DFT results

tetragonal Hf5OsSb2 (space group I4/mcm, tetragonal) / r²SCAN / rigidity modulus 58 GPa / elastic modulus (E) 151 GPa
triclinic Ga24OsB7N32 (space group P1, triclinic) / r²SCAN / rigidity modulus 114 GPa / elastic modulus (E) 287 GPa
Cu6TiO8 (space group I422) / r²SCAN / rigidity modulus 37 GPa / elastic modulus (E) 102 GPa
Gd6FeSb2 (space group P-62m) / r²SCAN / rigidity modulus 32 GPa / elastic modulus (E) 81 GPa
monoclinic Be2Ge2As3P (space group C2, monoclinic) / r²SCAN+rVV10 / rigidity modulus 62 GPa / elastic modulus (E) 148 GPa
orthorhombic CaCd2Zn (space group Cmcm, orthorhombic) / r²SCAN / rigidity modulus 19 GPa / elastic modulus (E) 51 GPa
rhombohedral Mg5SeS4 (space group R-3m, rhombohedral) / r²SCAN / rigidity modulus 55 GPa / elastic modulus (E) 133 GPa
tetragonal Hf2TcAl (space group P4/mmm, tetragonal) / r²SCAN / rigidity modulus 88 GPa / elastic modulus (E) 222 GPa
2H-WS2 / r²SCAN+rVV10 / rigidity modulus 43 GPa / elastic modulus (E) 104 GPa; vs measured: WS2 (P63/mmc): Young's modulus = 302.4 GPa (monolayer)
rhombohedral Ra4ZrO6 (space group R-3c, rhombohedral) / r²SCAN / rigidity modulus 35 GPa / elastic modulus (E) 90 GPa
cubic Y2AgGa (space group Fm-3m, cubic) / r²SCAN / rigidity modulus 35 GPa / elastic modulus (E) 90 GPa
tetragonal Ag2GaAlS4 (space group I-4, tetragonal) / r²SCAN / rigidity modulus 20 GPa / elastic modulus (E) 55 GPa